First-principles data

Crystal  Space group  Theory  m_h* (harmonic average over directions) [m_0]
Ba4SbBiO  I4mm  r²SCAN  0.281